hexagonal ordered Si₀.₅Ge₀.₅O₂ (space group P6₃mc, No. 186) by HSE06+D3(BJ) → computed bandgap energy 5.96 eV
MgGaAl14 (space group R-3m) by PBEsol → computed bandgap energy 0.00 eV